CoCe2BaN4 (Cmcm) was studied in r²SCAN, where its electron effective mass along c equals 6.1 m0, its conduction-band effective mass along a equals 18 m0 and its electron m* (∥ b) equals 18 m0.

Within r²SCAN, RhK2Rb2O4 (C2/m) is found to have an electron effective mass at 4° from the normal to the ab plane of 5.7 m0 and an electron effective mass at 4° from the a axis of 31 m0.

Within r²SCAN, Sm2PuN4 (Pbam) is found to have an electron effective mass along c of 0.90 m0 and an electron m* (∥ b) of 7.8 m0.

Within r²SCAN, Fe4TiSi3 (P4/mmm) is found to have an electron eff. mass (ab plane) of 2.7 m0 and an electron effective mass along c of 3.2 m0.

YAuOSe (Cmme) was studied in r²SCAN, where its conduction-band effective mass along a equals 0.61 m0, its electron effective mass along c equals 0.84 m0 and its electron m* (∥ b) equals 1.2 m0.

AgLa2NaSe4 (P2/m) was studied in r2SCAN+rVV10, where its effective electron mass at 11° to the [101] direction equals 0.66 m0, its electron m* (∥ b) equals 0.72 m0 and its effective electron mass at 6° to the [10−1] direction equals 0.86 m0.

Cr2PdTl2S6 (C2/m) was studied in r²SCAN, where its electron effective mass at 15° from the normal to the ab plane equals 0.82 m0, its electron m* (∥ b) equals 2.1 m0 and its electron effective mass at 15° from the a axis equals 5.5 m0.

Within r²SCAN, YRaLiO3 (Cmcm) is found to have a conduction-band effective mass along a of 0.28 m0, an electron m* (∥ b) of 0.79 m0 and an electron effective mass along c of 1.1 m0.

PuTe2O6 (P21/c) was studied in r²SCAN, where its electron effective mass at 14° from the a axis equals 20 m0 and its electron m* (∥ b) equals 41 m0.

C15H13IN2OS (P-1) was studied in r2SCAN+rVV10, where its electron effective mass at 13° from the a axis equals 2.8 m0, its electron effective mass along a direction 14° from [001] equals 5.6 m0 and its conduction-band effective mass 8° off the ac-plane normal equals 22 m0.

ScAgSrSe3 (Pnma) was studied in r²SCAN, where its electron m* (∥ b) equals 0.46 m0, its conduction-band effective mass along a equals 2.0 m0 and its electron effective mass along c equals 7.2 m0.

Nb2RbPSe10 (Pc) was studied in r2SCAN+rVV10, where its electron effective mass along a direction 2° from [001] equals 1.9 m0, its effective electron mass at 2° to the a* axis equals 7.9 m0 and its electron m* (∥ b) equals 11 m0.

UCaRb2Te4 (P2/m) was studied in r2SCAN+rVV10, where its electron effective mass at 13° from the a axis equals 6.4 m0, its electron m* (∥ b) equals 13 m0 and its electron effective mass at 13° from the normal to the ab plane equals 24 m0.

CaB3O4(OH)3·H2O (P21/c) was studied in r²SCAN, where its electron m* (∥ b) equals 0.53 m0, its effective mass of electrons in the [10−1] direction equals 0.57 m0 and its effective electron mass at 23° to the [101] direction equals 0.62 m0.

CsZnBP2O8 (P-1) was studied in r²SCAN, where its conduction-band effective mass 25° off the ac-plane normal equals 0.54 m0, its effective electron mass at 11° to the [1−11] direction equals 0.55 m0 and its effective electron mass at 19° to the [10−1] direction equals 0.62 m0.

Within r2SCAN+rVV10, SnMn2S6 (C2/m) is found to have an electron m* (∥ b) of 0.73 m0, an electron effective mass m* parallel to the reciprocal axis a* of 4.1 m0 and an electron effective mass along c of 6.9 m0.

Mn13Al4Sb2Si2O28 (C2/m) was studied in r2SCAN+U, where its electron effective mass at 3° from the a axis equals 0.39 m0, its electron m* (∥ b) equals 0.40 m0 and its electron effective mass at 3° from the normal to the ab plane equals 0.43 m0.

Within r²SCAN, LiGeTaO5 (P21/c) is found to have an electron effective mass along a direction 3° from [001] of 0.74 m0, an effective electron mass at 3° to the a* axis of 1.7 m0 and an electron m* (∥ b) of 4.7 m0.

BiSr2Cs2As (P4mm) was studied in r2SCAN+rVV10, where its electron eff. mass (ab plane) equals 0.21 m0 and its electron effective mass along c equals 0.26 m0.

VTiHgI6 (P312) was studied in r2SCAN+U+rVV10, where its electron eff. mass (ab plane) equals 3.5 m0 and its electron effective mass along c equals 2.6 m0.

Pb2Cu7As6O24 (P-1) was studied in r²SCAN, where its effective electron mass at 11° to the [110] direction equals 4.8 m0, its electron effective mass along a direction 12° from [001] equals 14 m0 and its electron effective mass at 25° from the a axis equals 21 m0.

AgMgAsO4 (I-4) was studied in r²SCAN, where its electron eff. mass (ab plane) equals 0.44 m0 and its electron effective mass along c equals 0.43 m0.

Within r²SCAN, K2TeClF5 (P21/c) is found to have a conduction-band effective mass along a of 1.3 m0, an electron m* (∥ b) of 3.0 m0 and a m_e* (⊥ ab) of 9.8 m0.

GeF4 (I4/mmm) was studied in r2SCAN+rVV10, where its electron eff. mass (ab plane) equals 0.57 m0 and its electron effective mass along c equals 0.96 m0.